Crystal & Method & Remark & Gibbs energy of reaction at 500 K and 1 bar [kJ/mol] & Gibbs energy of reaction at 700 K and 1 bar [kJ/mol] \\
\hline
gas-phase reaction TiI4 + NH3 → TiI3(NH2) + HI & ωB97M-V//PBE0-D3(BJ) & not checked against measurements & 26 & 17 \\